PET-OMat-S (machine-learned potential) gives Li substituting for Ga in Sc2ZnGa in P4/mmm (1 in 8) a substitution energy of 1.30 eV.
GGA-PBEsol predicts that a Bi-for-Sb substitution in RhZnSb in F-43m (1/8 substitution) has a substitution energy of 0.62 eV.